Computed values

According to PW6B95-D3(BJ)//ωB97X-D3(BJ), the gas-phase TaF<sub>5</sub>···Zn(C<sub>2</sub>H<sub>5</sub>)<sub>2</sub> adduct formed prior to ligand exchange to Ta(C<sub>2</sub>H<sub>5</sub>)F<sub>4</sub> and Zn(C<sub>2</sub>H<sub>5</sub>)F (singlet state) (remark: not checked against measurements) has an enthalpy change from the free reactants at 298 K of -28.9 kJ/mol.
At the HSE06 ΔSCF on r2SCAN+rVV10 geometries level, a C atom (in a molecule with no bond to the surface; bonded to 3 H and C) of intact adsorbed HexSH on SiO<sub>2</sub> (amorphous, 4.1 surface OH per nm²) (θ = 0.69 nm⁻²) (remark: its lab check passed, but had no case like this; one small patch, and a learned potential made the glass; the surface is metastable, as it has a lower form) shows a binding energy E<sub>b</sub> of the carbon 1s level with respect to the vacuum level of the surface without adsorbates (calibrated to one measured line) of 289.57 eV.
At the r2SCAN+rVV10 level, wurtzite Al<sub>0.67</sub>Sc<sub>0.33</sub>N containing 8.33 at.% yttrium relative to total cations ((0001) film, ε<sub>xx</sub> = ε<sub>yy</sub> = -3%, single SQS cell (Al<sub>28</sub>Sc<sub>16</sub>Y<sub>4</sub>N<sub>48</sub>)) shows an average effective coordination number of N of 3.7 and an average length of bonds to N of 1.948 Å.
According to one-shot HSE06 on r2SCAN+rVV10 orbitals and geometries, a free-standing (001) slab of nonpolar orthorhombic (Pbcn) HfO<sub>2</sub> with 6 cation layers (H<sub>2</sub>O adsorbed on both surfaces at 2 per 28 Å² each, indexed to lattice parameters 4.9, 5.7 and 5.2 Å) (remark: not checked against measurements; sensitive to the arrangement of H; the k-mesh can miss a band edge) has an ionisation potential averaged over the two faces of 7.84 eV, an electron affinity averaged over both surfaces of 1.30 eV and a calculated electronic band gap (counting any surface states) of 6.5 eV.
At the rev-vdW-DF2 level, SiCl<sub>4</sub>* → SiCl<sub>3</sub>* + Cl* on Si-terminated C54-TiSi<sub>2</sub>(111) (8.8 preadsorbed Si/nm²) (1.36 nm² surface supercell) (remark: DFT didn't follow the whole path) shows a Si-Cl separation at the saddle point for the dissociating bond of 2.24 Å, an abs(ν<sub>imag</sub>) at the TS, rigid slab of 27 cm-1, a transition-state net Bader charge of the adsorbate of -0.47 e and a zero-point energy correction to the forward activation energy of -0.03 eV.
At the HSE06 on r2SCAN geometries level, an O atom (bonded to 1 In, 1 Ga and 2 Zn; 3.74 Å from the defect) at interstitial H (charge -1; as a hydroxyl; nearest metals Zn at 2.6 Å, In at 2.6 Å, In at 2.7 Å, Ga at 2.8 Å and Ga at 3.1 Å) in amorphous InGaZnO_x (In/Ga/Zn molar ratio 4/2/3) (remark: such values missed their lab check; a learned potential made the glass; it may ionize in a larger cell; metals trap two of the electrons, and in HSE06 such forms are almost never as stable as charge +1) shows a ¹⁷O NMR quadrupolar coupling parameter C_Q of -1.59 MHz.
At the vdW-DF2 level, (3-aminopropyl)triethoxysilane adsorbed on W(110), with half a layer of O in threefold hollows (2×1) (0.59 intact molecules per nm²) shows a shortest N_ads–W_surf bond distance of 2.36 Å.
At the B2GP-PLYP-D3(BJ)//ωB97X-D3(BJ) level, gaseous Mo(NtBu)F2 (name: (tert-butylimido)difluoromolybdenum) (remark: not checked against measurements) shows a vertical electron affinity EA_v of 1.22 eV and an adiabatic electron affinity of 1.30 eV.
According to PBE0-D3(BJ), gaseous ScCl2(SMe) has a shortest center-to-ligand Sc-Cl distance of 2.280 Å, a longest scandium-chlorine distance from centre to ligand of 2.291 Å, an interatomic distance between the central scandium atom and the sulfur atom of the ligand of 2.347 Å, an intrinsic atomic orbital charge on the central Sc of 1.26 e and a q<sub>Bader</sub>(Sc), central atom of 1.95 e.
According to HSE06 (relaxed in HSE06), fluorine substituting for oxygen in amorphous indium gallium zinc oxide (In:Ga:Zn = 1:2:1) (first shell of the O site before the defect is introduced: Ga at 1.85 Å, Zn at 1.94 Å, In at 2.27 Å) (remark: a learned potential made the glass; not checked against measurements; one site in one model) has an O vacancy filling energy relative to ½F<sub>2</sub> (q = 0 empty, q = +1 filled, E<sub>F</sub> at the CBM, negative if exothermic) of -4.30 eV and an O vacancy filling energy relative to ½F<sub>2</sub> (q = +2 empty, q = +1 filled, E<sub>F</sub> at the CBM, negative if exothermic) of -5.53 eV.
At the ωB97M-V//ωB97X-D3(BJ) level, the gas-phase dissociative electron attachment e⁻ + Ru(EtCp)Me(CO)2 → Ru(EtCp)(CO)2⁻ + CH3 (remark: not checked against measurements) shows an E<sub>th</sub> (thermochemical, 0 K) of 0.65 eV.
At the HSE06 on r2SCAN geometries level, an O atom (bonded to 1 Ga and 2 Zn; 3.57 Å from the defect) at interstitial H (charge -1; as a hydroxyl; nearest metals Ga at 2.4 Å, Zn at 2.5 Å, Ga at 2.6 Å, Zn at 2.6 Å and Zn at 3.0 Å) in low-density amorphous InGaZnO<sub>4</sub> (5.24 g/cm³) (remark: such values missed their lab check; a learned potential made the glass; metals trap two of the electrons, and in HSE06 such forms are almost never as stable as charge +1; includes a lasting rearrangement of the glass; the sign means little, as η is near 1) shows a ¹⁷O NMR quadrupolar coupling parameter C_Q of 4.63 MHz.
At the HISS level, an O dangling bond (backed by three Hf) with added H near the interface of amorphous HfO2 on monolayer MoS2 (2.0 Å into the amorphous HfO2 from interface 1) (remark: one site in one model; shallow levels aren't counted; a lower structure may be missing) shows a stable charge state q for all Fermi levels in the gap of the MoS<sub>2</sub> monolayer of 0.00 e.
At the r2SCAN+rVV10 level, a hexagonal wurtzite AlN(0001) slab between the O-terminated (100) surfaces of two RuO<sub>2</sub> electrodes shorted together (8 cation planes thick, rutile RuO2 strained to fit the film, single domain, at the interface that the polarization points away from) (remark: not checked against measurements; an electrode reconstructed; an interface reacted) shows an areal density of N-N bonds of 1.2 per nm², a shortest length of N-N bonds of 1.39 Å and a mean length of N-N bonds of 1.39 Å.
According to LAK ΔSCF on r2SCAN geometries, an O atom (bonded to 2 Si at 1.62 to 1.64 Å with an angle of 130°; 4.7 Å into the amorphous SiO2 from the electrode's outer plane) in a stack of W(110)/a-SiO<sub>2</sub>/W(110) stack with 1.8 extra O atoms per nm² (remark: atoms' shifts narrowly missed their lab check; one small model of the interface; the stack has a lower, rebuilt form; the oxide's binding energies are probably too high) has an O 1s XPS peak position in binding energy (E<sub>F</sub> = 0, calibrated to one measured peak) of 532.75 eV.
According to rev-vdW-DF2//r2SCAN+rVV10, the etch step *MoO2F + *F → MoO2F2(g) (the Mo is an adatom, and takes F from the terrace) on Mo(110) with 3.6 F/nm² on the terrace (surface unit cell of 1.12 nm²) (remark: not checked against measurements) has an activation energy from the initial state of 0.64 eV, a backward barrier from the adsorbed product state of 0.40 eV and an overall activation energy with desorption included, taken as the largest climb from any state to a later one of 4.06 eV.